Simulation summary

With r²SCAN, we obtain for Lu3CdC2 (lutetium cadmium carbide) (space group P6_3/mmc, no. 194) a mass density of 9.45 g cm⁻³, an energy relative to competing phases of 28 meV/atom, a cohesive energy per atom of 5.30 eV/atom and an electronic DOS g(EF) of 0.40 per eV per atom.
Calculations on HfFe2Si2 (space group Pbcm) with r²SCAN yield a mass density of 8.75 g cm⁻³, an energy relative to competing phases of -14 meV/atom, a cohesive energy per atom of 5.54 eV/atom and an electronic DOS g(EF) of 0.49 per eV per atom.
Calculations on Bi2OSe2 (space group P4/nmm) with r2SCAN+rVV10 yield a mass density of 8.24 g cm⁻³, an energy relative to competing phases of 32 meV/atom and a cohesive energy per atom of 3.41 eV/atom.
With r²SCAN, we obtain for chalcopyrite CuBS2 a mass density of 4.09 g cm⁻³, an energy relative to competing phases of -15 meV/atom and a cohesive energy per atom of 4.43 eV/atom.
With r2SCAN+rVV10, we obtain for CaPd6Sn4 (space group R-3m) a mass density of 9.49 g cm⁻³, an energy relative to competing phases of 79 meV/atom, a cohesive energy per atom of 4.45 eV/atom and an electronic DOS g(EF) of 0.53 per eV per atom.
Calculations on Ca2Sn3O8 (space group C2/m) with r²SCAN yield a mass density of 5.20 g cm⁻³, an energy relative to competing phases of 17 meV/atom and a cohesive energy per atom of 5.16 eV/atom.
Calculations on HfTe2 (hafnium telluride) (space group P-3m1, no. 164) with optB86b-vdW yield a mass density of 8.05 g cm⁻³, an energy relative to competing phases of -92 meV/atom and an electronic DOS g(EF) of 0.29 per eV per atom.
Calculations on YTaCo4B4 (yttrium tantalum cobalt boride) (space group P4/mmm, no. 123) with GGA-PBEsol yield a mass density of 8.78 g cm⁻³, an energy relative to competing phases of 35 meV/atom and an electronic DOS g(EF) of 0.57 per eV per atom.
With r²SCAN, we obtain for LaIrSi (lanthanum iridium silicide) (space group P2_13, no. 198) a mass density of 9.06 g cm⁻³, an energy relative to competing phases of -68 meV/atom, a cohesive energy per atom of 6.33 eV/atom and an electronic DOS g(EF) of 0.30 per eV per atom.
Calculations on half-Heusler TiPtSn (space group F-43m) with r²SCAN yield a mass density of 10.14 g cm⁻³, an energy relative to competing phases of -259 meV/atom and a cohesive energy per atom of 5.48 eV/atom.
With r²SCAN, we obtain for TaAlGe (tantalum aluminum germanide) (space group Fdd2, no. 43) a mass density of 9.68 g cm⁻³, an energy relative to competing phases of 17 meV/atom, a cohesive energy per atom of 5.44 eV/atom and an electronic DOS g(EF) of 0.28 per eV per atom.
With r²SCAN, we obtain for Sc3HfO4 (scandium hafnium oxide) (space group Cmmm, no. 65) a mass density of 7.04 g cm⁻³, an energy relative to competing phases of 345 meV/atom, a cohesive energy per atom of 6.60 eV/atom and an electronic DOS g(EF) of 0.39 per eV per atom.